Calculations on K2Cu(SeO4)2·6H2O [P21/c] with r2SCAN shifted to the HSE06 gap yield a long-wavelength refractive index of 1.50, an optical permittivity ε_opt of 2.26, a refractive index at 589 nm of 1.51, a long-wavelength Δn of 0.012, a birefringence Δn at 589 nm of 0.013 and an Abbe number of 82. In the lab, it shows a size of the birefringence of 0.0248 (monoclinic Tutton's salt, single crystal, at 589 nm). Calculations on CaMgGa3 [Cmcm] with r2SCAN yield a plasma energy of 4.63 eV, an rms electron group velocity at E_F of 6.85 ×10⁵ m/s, a ρ_0 × λ of 16.7 ×10⁻¹⁶ Ω m², a minimum unscreened plasma frequency of 2.85 eV, a largest principal plasma frequency of 5.36 eV and a figure of merit ρλ along the optimal transport axis of 12.6 ×10⁻¹⁶ Ω m². With r2SCAN, we obtain for Ti2Ge [I4/mmm] a total magnetic moment per atom of 0.0 μ_B/atom. Calculations on La2Au3Al4Sb [P-4m2] with r2SCAN yield an electronic density of states at the Fermi level N(E_F) of 0.37 per eV per atom. Calculations on Y3Pd4Ga4 [Immm] with r2SCAN yield a ΔE_f of -0.9 eV/atom. With r2SCAN+rVV10, we obtain for BaCeAg2Cl8 [P-1] a ΔE_f of -1.9 eV/atom. With r2SCAN, we obtain for EuFe2B6 [Immm] a volume per atom of 9 A^3/atom. With HSE06, we obtain for Sr2Pd3PtSb4 [P-4m2] a calculated E_g^SOC of 0.00 eV. Calculations on Y4Sb2PS [P2/m] with r2SCAN+rVV10 yield a 44 component of the elastic stiffness tensor in Voigt notation of 68.8 GPa, a 55 component of the elastic stiffness tensor in Voigt notation of 68.8 GPa, a 66 component of the elastic stiffness tensor in Voigt notation of 49.9 GPa, a 15 component of the elastic stiffness tensor in Voigt notation of -19.8 GPa, a 25 component of the elastic stiffness tensor in Voigt notation of 19.1 GPa and a 35 component of the elastic stiffness tensor in Voigt notation of -0.6 GPa. With HSE06, we obtain for Na7O2Br3 [I4/mmm] a calculated minimum direct band gap of 3.41 eV and a calculated E_g^SOC of 3.39 eV. Calculations on PbCm2Si2S8 [Cc] with r2SCAN yield an average volume of lead atoms by Bader partitioning of 25.5 Å3, an average QTAIM atomic volume of Cm of 19.9 Å3, an average volume of silicon atoms by Bader partitioning of 5.3 Å3 and an average volume of sulfur atoms by Bader partitioning of 29.0 Å3. Calculations on LaEu3Al8 [R3m] with r2SCAN yield a Fermi-level DOS projected onto La 5d orbitals (per eV per La atom) of 0.58, a Fermi-level DOS projected onto La 4f orbitals (per eV per La atom) of 0.059, a Fermi-level DOS projected onto Eu 5d orbitals (per eV per Eu atom) of 0.50, a Fermi-level DOS projected onto Eu 4f orbitals (per eV per Eu atom) of 0.52 and a Fermi-level DOS projected onto Al 3p orbitals (per eV per Al atom) of 0.24. Calculations on Na3Y2NpS6 [C2/m] with r2SCAN yield a per-atom electron population of the occupied Y(4d) states of 1.7, a per-atom electron population of the occupied Np(6d) states of 1.9, a per-atom electron population of the occupied Np(5f) states of 4.2, a centroid of the occupied Np 5f PDOS (E_VBM = 0) of -0.32 eV, a per-atom electron population of the occupied S(3p) states of 4.9 and a centroid of the occupied S 3p PDOS (E_VBM = 0) of -3.08 eV. Calculations on ordered Sr0.5Ca0.5Ni2Si [P-6m2] with r2SCAN yield a ΔE_f of -0.5 eV/atom. With r2SCAN, we obtain for TiAu4Al [Cmmm] an average volume of titanium atoms by Bader partitioning of 9.7 Å3, an average volume of gold atoms by Bader partitioning of 20.7 Å3 and an average volume of aluminum atoms by Bader partitioning of 7.0 Å3. With r2SCAN, we obtain for MnCoAs [P-62m] a total magnetic moment per atom of 1.4 μ_B/atom. Calculations on Mg3Rh2PdSn3 [P-62m] with HSE06 yield a calculated E_gap of 0.0 eV. Calculations on CdNp2F11 [Ibam] with r2SCAN+U yield a volume per atom of 16 A^3/atom. Calculations on Sr2PtAu3Ga4 [P-4m2] with r2SCAN yield a resistivity–mean free path product along the worst axis of 35.3 ×10⁻¹⁶ Ω m². With r2SCAN, we obtain for SmPdSi [Pnma] an average interband dielectric loss factor ε″ over the 800–2500 nm band of 21. Calculations on La2ZnAl7 [P-4m2] with r2SCAN yield a spectral reflectance R(λ) at 450 nm of 62 %, a spectral reflectance R(λ) at 550 nm of 60 %, a spectral reflectance R(λ) at 633 nm of 61 % and a spectral reflectance R(λ) at 650 nm of 60 %. With r2SCAN+U, we obtain for Bi3MnO7 [Pm] a 11 component of the elastic stiffness tensor in Voigt notation of 131 GPa, a 12 component of the elastic stiffness tensor in Voigt notation of 53.6 GPa, a 13 component of the elastic stiffness tensor in Voigt notation of 62.0 GPa, a 22 component of the elastic stiffness tensor in Voigt notation of 204 GPa, a 23 component of the elastic stiffness tensor in Voigt notation of 60.5 GPa and a 33 component of the elastic stiffness tensor in Voigt notation of 157 GPa. Calculations on GaP [P42/mnm] with r2SCAN yield an E_hull of 91 meV atom⁻¹, a cohesive energy E_c of 3.55 eV/atom and a volumetric mass density of 3.91 g/cm³. In the lab, GaP (F-43m) shows a cohesive energy of 163 kcal/mol (four-coordinate structure) and a density of 4.125 g/cm³ (polycrystal, bulk density). With r2SCAN, we obtain for Rb8Au2HgO [P-1] an electronic density of states at the Fermi level N(E_F) of 0.35 per eV per atom. Calculations on Ag2GaBi [R-3m] with r2SCAN yield a per-atom electron population of the occupied Bi(6s) states of 1.9, an occupied Bi 6s band center relative to the Fermi level of -10.81 eV, a per-atom electron population of the occupied Bi(6p) states of 3.3 and an occupied Bi 6p band center relative to the Fermi level of -2.83 eV. Calculations on LaY3Mo4O14 [P-1] with r2SCAN+U yield a valence band edge splitting ΔE_v between spin channels of 2.04 eV and an opposite-spin conduction band edge above the CBM of 1.26 eV. Calculations on Ti5Co6In [Cmmm] with r2SCAN yield a per-atom electron population of the occupied In(5p) states of 2.9 and an occupied In 5p band center relative to the Fermi level of -3.43 eV. Calculations on Lu4Hf3O12 [P-1] with r2SCAN yield a 44 component of the elastic stiffness tensor in Voigt notation of 98.3 GPa, a 55 component of the elastic stiffness tensor in Voigt notation of 96.1 GPa, a 66 component of the elastic stiffness tensor in Voigt notation of 99.6 GPa, a 14 component of the elastic stiffness tensor in Voigt notation of -11.1 GPa, a 15 component of the elastic stiffness tensor in Voigt notation of 0.9 GPa and a 16 component of the elastic stiffness tensor in Voigt notation of 3.4 GPa. Calculations on ordered TaW0.2Mo0.8 [P4/mmm] with r2SCAN yield a hyperbolic window width of 0.00 eV and an average interband dielectric loss factor ε″ over the 800–2500 nm band of 29. With r2SCAN, we obtain for GdYCu2O2S2 [P4mm] a VB1–VB2 splitting in the spin channel of the VBM of 0.00 eV. Calculations on RhCuAl2 [Cmme] with r2SCAN yield an ε_1 at 633 nm of 12 and an ε″(633 nm) of 30. With r2SCAN, we obtain for Ba2Cu2GaF12 [P-1] a m_e*[100] of 11 mₑ.